Calculated properties

Pt4Ru5(001) surface [#139], 3.8 Å thick
functional: PBEsol
surface energy: 2.83 J/m²